First-principles data

According to WC, NbW2 in P-3m1, #164 has a calculated band-gap energy of 0.00 eV.
According to r2SCAN, the neutral Li_i defect in CaScCuSe3 in P21/m, #11 (24-atom cell) has a maximum host-atom displacement of 0.270 Å.
At the r2SCAN level, the Co_Al defect in AlPS3Se in P1, #1 (1 in 6) shows a net spin magnetization integrated over the cell of 4 Bohr magnetons and a highest spin magnetic moment among all atomic sites of 2.461 Bohr magnetons.
According to HSEsol, the (11-20) surface of Hf2AlC MAX phase in P63/mmc (8.1 Å film) has an electronic DOS in a window of about ±0.2 eV centered on the Fermi energy of 0.509 states/eV per atom.
At the vdW-DF-cx level, TiNi3Si4 in Pmc21, #26 shows an electronic DOS in a window of about ±0.4 eV centered on the Fermi energy of 0.441 states/eV per atom.
At the vdW-DF-cx level, α-nickel(II) molybdate in C2/m, #12 (remark: doubtful: it includes the strain energy of another functional's geometry) shows a formation energy of -1.69 eV/atom. In experiments on it, the formation enthalpy is -251.3 kcal/mol (298 K).
According to SevenNet-0 (machine-learned potential), a neutral F interstitial in Sn6GeSi5 in P3m1 (36-atom cell, from the pure elements) has an energy of formation of -2.38 eV.
According to PBEsol, IrPt3B8 in Fmm2, #42 has a calculated band-gap energy of 0.00 eV.
At the PBEsol level, a (110)-oriented surface of Hf3Zr2CN4 in I4/mmm, #139 (4.5 Å film) shows an electronic DOS in a window of about ±0.2 eV centered on the Fermi energy of 0.481 states/eV per atom.
At the r2SCAN+SOC level, CaScAu4 in P4/mmm shows an electronic DOS in a window of about ±0.4 eV centered on the Fermi energy of 0.428 states/eV per atom.
According to N12-SX, KNaC2 in Pnma, #62 has a calculated smallest valence-to-conduction band gap at the same k-point of 5.666 eV.
According to optB86b-vdW, a (111)-oriented surface of L12 Fe3Ni in Pm-3m, #221 (8.0 Å film) (remark: doubtful: it includes the strain energy of another functional's geometry) has a surface energy of 2.60 J/m^2.